compound, system, theory, remark, result
SiH3SiH2SiH2* → SiH2SiH2* + SiH3* on the Si-terminated (10-11) surface of hexagonal MoSi2, -, harmonic transition-state theory on RPBE//rev-vdW-DF2, "only an estimate, as no saddle converged; further bonds break past the saddle", "log10 of the site-normalized backward rate constant in s⁻¹ at unit coverages, 300 °C -0.6"
gaseous IrCp2, name: bis(cyclopentadienyl)iridium, ωB97M-V//ωB97X-D3(BJ), -, C 2p weight in the hole orbital created by vertical ionization 52 %; Ir 5d weight in the hole orbital created by vertical ionization 44 %; rms radius of the hole orbital for vertical ionization 2.1 angstrom